Calculated properties

Crystal, Space group, Method, Distance from carbon to the closest atom in its first coordination shell [Å], d_max from C to its first coordination shell [Å]
C3IN, P21/m, HSE06+D3, 1.160, 1.356
HgCN2, "P21/c, monoclinic", r2SCAN+rVV10, 1.187, 1.281
ordered Ba0.75Sr0.25C2, "C2, monoclinic", HSE06 hybrid DFT, 1.250, 1.251
ordered Si1.5Ge0.5C3, "Cm, monoclinic", HSE06 hybrid DFT, 1.611, 1.917